DFT results

Q: What does RPBE give for Ru at the Σ13 (510)[001] symmetric tilt grain boundary in bcc Mo (1.32 solute atoms per nm²) (remark: the same calculation in r2SCAN missed its lab check)?
A: The minimum segregation energy over all sites, relative to the most stable bulk Mo site (negative if bound) is -0.81 eV.